| crystal | symmetry | system | expt. | method | remark | result |
|---|---|---|---|---|---|---|
| ScAlO$_{3}$ | Pm$\bar{3}$m, no. 221 | - | - | PBE | - | directionally averaged hole effective mass (harmonic mean) 0.638 m₀ |
| ordered Hf$_{1.5}$Zr$_{1.5}$N$_{2}$ | Cm, no. 8 | +2% strain applied along the [001] axis | - | PET-OMat-S (machine-learned potential) | - | mean atomic volume 14.4 Å³/atom |
| W4Se5Te3 | P3m1 | -1.5% uniaxial strain along [1-100] | - | PBE+D3(BJ) | - | lattice parameter a 3.318 angstrom; unit-cell edge length c 26.34 angstrom; density 9.919 g cm⁻³; average nearest-neighbor distance 2.588 angstrom; smallest first-neighbour distance of tellurium 2.691 angstrom; maximum distance from Te to its first-shell neighbors 2.709 angstrom |
| Ge$_{2}$Ga$_{2}$Te$_{5}$ | P$\bar{3}$m1, no. 164 | ε$_{biax}$ = +1.2% in the (0001) plane | - | BLYP | doubtful: the k-mesh, or the interpolation on it, may be too coarse | density of states N(E) averaged over approximately E$_{F}$ ± 0.2 eV 0.351 states/eV per atom |
| 4H-SiC | - | ε$_{biax}$ = -3% in the (0001) plane | unstrained SiC (4-layer polytype, P63mc): density 3.2 g/cm³ (ceramic, sintered, mixed 4H/6H, powder with 1.69 wt% O); unstrained SiC (4H, P63mc): a = 3.08 Å (may contain about 1 at% Al, X-ray diffraction) | PBEsol | - | lattice parameter a 2.987 angstrom; unit-cell edge length c 10.15 angstrom; density 3.395 g cm⁻³; average nearest-neighbor distance 1.845 angstrom; smallest first-neighbour distance of silicon 1.844 angstrom; maximum distance from Si to its first-shell neighbors 1.885 angstrom |
| TaTiO$_{4}$ | Cmmm, no. 65 | - | - | r2SCAN+rVV10 | doubtful: it includes the strain energy of another functional's geometry | ΔH$_{f}$ -3.19 eV/atom |
| Mg5Se4Te | I-4m2 | - | - | PBEsol | - | directionally averaged hole effective mass (harmonic mean) 0.701 m₀; Hill shear modulus 14.10 GPa; isotropic Young's modulus in the Voigt–Reuss–Hill (VRH) scheme 38.33 GPa; elastic constant C$_{11}$ 69.64 GPa; elastic constant C$_{12}$ 27.49 GPa |
| IrBi2 | P2_1/c, no. 14 | - | - | PBEsol | - | mean atomic volume 24.6 Å³/atom |